| Crystal | System | Functional | Remark | Result |
|---|---|---|---|---|
| (101)-oriented α-cristobalite SiO₂ with 4.9 single surface silanol groups per square nanometer | etch step (*O)3SiF + HF(g) → (*O)2SiF2 + *OH (HF breaking the Si-O back bond; biaxially strained by -4%), 1.50 nm² cell | rev-vdW-DF2//r2SCAN+rVV10 | not checked against measurements | adsorption energy ΔE_ads of the unreacted species (more negative = more strongly bound) -0.65 eV; energy change on forming the product from the separated reactants 0.24 eV; ΔE_rxn (separated reactants → product, best site found) -0.42 eV |
| TiN(111) where the next N layer is entirely NH | reaction N-H* + ZrCp(NMe2)3 → N-Zr(C5H5)(NMe2)2* + HNMe2 (first ligand exchange), 0.93 nm² cell | rev-vdW-DF2//r2SCAN+rVV10 | not checked against measurements | E_ads of the unreacted molecule (negative = bound) -0.81 eV; reaction energy from separated reactants to separated products -0.36 eV; energy of the adsorbed products relative to the separated reactants, before desorption 0.61 eV |
| tetragonal GeO₂ | Mo_Ge, charge 0, spin 1, about D2h symmetry, nucleus: O with 3 Ge at 1.87 to 1.92 Å, 3.46 Å from the atom with the most spin, mean of 4 alike | PBEsol on HSE06 geometries | - | ¹⁷O Fermi contact term -5.00 MHz; A_dip(¹⁷O) (A∥ = A_iso + 2A_dip) -0.35 MHz; oxygen-17 quadrupole coupling constant (QCC) 7.79 MHz; spin-up minus spin-down electron count in the atom's Voronoi cell 0.006 electrons |
| (CH3)2NNH2 adsorbed on Ru(0001) precovered with 1.9 (Cp) per nm² | 1.59 nm² cell | r2SCAN+rVV10//rev-vdW-DF2 | the same calculation in rev-vdW-DF2 missed its lab check on clean surfaces; the clean surface's cell may differ in width | E_ads − E_ads(clean surface), positive if weaker 0.54 eV |